First-principles data

Crystal & Space group & Method & Result \\
\hline
Ca₂Zn₄SnGe₃ & #115 & r²SCAN & interband ε2 (3 eV) 25; interband ε2 (5 eV) 5.9 \\
Ti₂WP₂ & #127 & r²SCAN & interband ε2 (0.5 eV) 54; interband ε2 (0.75 eV) 68; interband ε2 (1 eV) 46; interband ε2 (1.25 eV) 39; interband ε2 (1.5 eV) 30; interband ε2 (2 eV) 19 \\
Au8Zn3Al2 & Cmmm & r²SCAN & interband ε2 (0.5 eV) 89; interband ε2 (0.75 eV) 55; interband ε2 (1 eV) 42; interband ε2 (1.25 eV) 33; interband ε2 (1.5 eV) 25; interband ε2 (2 eV) 14 \\
YAgSn & #186 & r²SCAN & interband ε2 (0.5 eV) 3.3; interband ε2 (0.75 eV) 6.4; interband ε2 (1 eV) 17; interband ε2 (1.25 eV) 14; interband ε2 (1.5 eV) 14; interband ε2 (2 eV) 34 \\
Sr₃Ag₄In₂ & #12 & r²SCAN & interband ε2 (3 eV) 4.3; interband ε2 (5 eV) 4.3 \\
ScHf₃Al₈ & #156 & r²SCAN & interband ε2 (0.5 eV) 55; interband ε2 (0.75 eV) 50; interband ε2 (1 eV) 45; interband ε2 (1.25 eV) 41; interband ε2 (1.5 eV) 31; interband ε2 (2 eV) 26 \\
CaScIr & P4/nmm & r²SCAN & interband ε2 (0.5 eV) 39; interband ε2 (0.75 eV) 35; interband ε2 (1 eV) 32; interband ε2 (1.25 eV) 40; interband ε2 (1.5 eV) 32; interband ε2 (2 eV) 9.2 \\
NbCoSi & #129 & r²SCAN & interband ε2 (3 eV) 16; interband ε2 (5 eV) 9.0 \\
Ca2Pd5Au2In & P4/mbm & r²SCAN & interband ε2 (0.5 eV) 80; interband ε2 (0.75 eV) 42; interband ε2 (1 eV) 28; interband ε2 (1.25 eV) 21; interband ε2 (1.5 eV) 18; interband ε2 (2 eV) 15 \\
Sc₂AuGa & #123 & r²SCAN & interband ε2 (0.5 eV) 19; interband ε2 (0.75 eV) 17; interband ε2 (1 eV) 24; interband ε2 (1.25 eV) 19; interband ε2 (1.5 eV) 15; interband ε2 (2 eV) 13 \\
Sr₂Ge₃ & #63 & r²SCAN & interband ε2 (3 eV) 14; interband ε2 (5 eV) 6.6 \\
NiZnSb₂ & #164 & r²SCAN & interband ε2 (3 eV) 17; interband ε2 (5 eV) 6.8 \\
CaMg₂Au & #63 & r²SCAN & interband ε2 (3 eV) 5.1; interband ε2 (5 eV) 3.4 \\
Fe₂AlGe & #225 & r²SCAN & interband ε2 (3 eV) 8.1; interband ε2 (5 eV) 8.3 \\
Ti₃Rh₂Au & #123 & r²SCAN & interband ε2 (3 eV) 17; interband ε2 (5 eV) 12 \\
CuGaAl2 & Cmcm & r²SCAN & interband ε2 (0.5 eV) 65; interband ε2 (0.75 eV) 67; interband ε2 (1 eV) 67; interband ε2 (1.25 eV) 50; interband ε2 (1.5 eV) 48; interband ε2 (2 eV) 32 \\
Hf4AlC2Sb & P-6m2 & r²SCAN & interband ε2 (0.5 eV) 54; interband ε2 (0.75 eV) 51; interband ε2 (1 eV) 33; interband ε2 (1.25 eV) 25; interband ε2 (1.5 eV) 23; interband ε2 (2 eV) 15 \\
B2 GdAg & - & r²SCAN & interband ε2 (0.5 eV) 27; interband ε2 (0.75 eV) 41; interband ε2 (1 eV) 38; interband ε2 (1.25 eV) 22; interband ε2 (1.5 eV) 14; interband ε2 (2 eV) 7.6 \\
Y₂Au₃Zn₆ & #189 & r²SCAN & interband ε2 (0.5 eV) 111; interband ε2 (0.75 eV) 71; interband ε2 (1 eV) 52; interband ε2 (1.25 eV) 37; interband ε2 (1.5 eV) 31; interband ε2 (2 eV) 16 \\
Au₃Zn₄Ga & #123 & r²SCAN & interband ε2 (3 eV) 10; interband ε2 (5 eV) 3.3 \\
Ta₄CS₅ & #12 & r²SCAN & interband ε2 (3 eV) 13; interband ε2 (5 eV) 8.0 \\
Y₅Pd₂As & #140 & r²SCAN & interband ε2 (0.5 eV) 58; interband ε2 (0.75 eV) 45; interband ε2 (1 eV) 38; interband ε2 (1.25 eV) 31; interband ε2 (1.5 eV) 23; interband ε2 (2 eV) 13 \\
SrPd₂Sb & #166 & r²SCAN & interband ε2 (0.5 eV) 2.3; interband ε2 (0.75 eV) 8.9; interband ε2 (1 eV) 15; interband ε2 (1.25 eV) 17; interband ε2 (1.5 eV) 11; interband ε2 (2 eV) 11 \\
Sc₅CuGa₄ & #123 & r²SCAN & interband ε2 (0.5 eV) 33; interband ε2 (0.75 eV) 28; interband ε2 (1 eV) 32; interband ε2 (1.25 eV) 32; interband ε2 (1.5 eV) 27; interband ε2 (2 eV) 22 \\